First-principles data

## otherwise H-terminated Si(110), reaction GeH4(g) → GeH3* + H* (dissociative adsorption) at two bonded surface atoms (bare Si and bare Si), lateral cell area of 1.25 nm²
transition-state theory on r2SCAN+rVV10 results
remark: this method missed its lab check on barriers
log10 of the surface reaction rate constant in s⁻¹, starting from the adsorbed state, at 800 °C: 10.2
log10 of the surface reaction rate constant in s⁻¹, starting from the adsorbed state, at 1000 °C: 10.5

## α-cristobalite SiO2(101) with 4.9 single silanols per nm², etch step (*NH)(*O)2SiF + HF(g) + HF(g) → (*O)2SiF2···*NH2 + HF(g) (HF adding across the Si-N back bond, with a second HF as the proton's relay; NH in place of one of the site's O neighbours), 1.63 nm² cell
transition-state theory on RPBE//r2SCAN+rVV10 results
remark: r2SCAN+rVV10 missed its lab check on barriers; the products lie above the transition state
log10 of the surface reaction rate constant in s⁻¹ at 25 °C, from the adsorbed state: 1.0
log10 of the surface reaction rate constant in s⁻¹ at 250 °C, from the adsorbed state: 5.6
log10 of the surface reaction rate constant in s⁻¹ at 600 °C, from the adsorbed state: 8.0

## hydrogen-passivated silicon (001) surface with 2×1 periodicity, reaction Si3H8(g) + H* → Si2H5* + SiH4(g) (exchange with a surface group; the molecule's Si atom gives one of its own H atoms to the leaving group, and takes the surface's) at a surface Ge atom next to Si, lateral cell area of 2.36 nm²
transition-state theory on ωB97M-V//r2SCAN+rVV10 results
remark: not checked against measurements
log10 of the surface reaction rate constant in s⁻¹, starting from the adsorbed state, at 800 °C: 4.6
log10 of the surface reaction rate constant in s⁻¹, starting from the adsorbed state, at 1000 °C: 5.9